Calculations on LiZrSn (P4/nmm) with DFT (r2SCAN) yield a relative energy of the half-Heusler form of 371 meV per atom.